* orthorhombic GdCrO3: rMS-RPBEl (remark: not the ground state; doubtful: it includes the strain energy of another functional's geometry) formation energy -2.69 eV per atom
* Ni1 Pd3 Si2 Y4 (Cm): GGA-PBEsol formation energy -0.86 eV per atom
* SrAg2SiTe3Se (P1): LDA (remark: doubtful: it includes the strain energy of another functional's geometry) formation energy -0.46 eV per atom
* Al1 In4 P4 Sb1 (I-4m2): MS0 (remark: doubtful: it includes the strain energy of another functional's geometry) formation energy -0.28 eV per atom
* Nb1 Se4 Zr1 (P2/m): r²SCAN (remark: doubtful: it includes the strain energy of another functional's geometry) formation energy -1.23 eV per atom
* Pt8Ge (I4/mmm): PET-MAD-S 1.6 (machine-learned potential) formation energy -0.09 eV per atom
* Fe13 Ir3 (P4/mmm): GGA-PBEsol formation energy 0.01 eV per atom
* CaPtSn (P-62m): HSE (remark: doubtful: it includes the strain energy of another functional's geometry) formation energy -0.97 eV per atom
* Cd5 S3 Te2 (Imm2): r²SCAN formation energy -0.68 eV per atom
* B2 Ca1 Rh2 (Fddd): rMS-RPBEl (remark: doubtful: it includes the strain energy of another functional's geometry) formation energy -0.58 eV per atom
* SnSiGe2 (Pmc21): GGA-PBEsol formation energy 0.06 eV per atom
* Al1 Co1 Nb1 (Pnma): HSE (remark: doubtful: it includes the strain energy of another functional's geometry) formation energy -0.17 eV per atom
* As2 In8 P5 Sb1 (Amm2): r2SCAN+D4+SOC (remark: doubtful: it includes the strain energy of another functional's geometry) formation energy -0.33 eV per atom
* Sb6 Se4 Te5 (C2/m): r2SCAN+rVV10+SOC (remark: doubtful: it includes the strain energy of another functional's geometry) formation energy -0.17 eV per atom
* Al1 In8 (I4/mmm): r²SCAN formation energy 0.06 eV per atom
* LiCdPSe4 (I-4): GGA-PBEsol formation energy -0.46 eV per atom